[DFT (PBE)] CsRb3Pd2Bi2As2 in Amm2: hole effective mass (harmonic mean over directions) = 0.718 m₀, E_mix (ref. Cs2PdBiAs and Rb2PdBiAs, both Amm2) = -5.092 meV atom⁻¹